Calculated properties

Mg2InSbN4 in Pmn21, Ge substituting for Sb, 1 in 4
functional: MS1
cell spin magnetic moment: 1 μB
largest on-site spin moment: 0.372 μB

InAl2As2Sb in P3m1, neutral Sb vacancy (next to 1 Al and 3 In), 48-atom cell
functional: DFT (LDA)
remark: doubtful
cell spin magnetic moment: 0.000 μB
largest on-site spin moment: 0.000 μB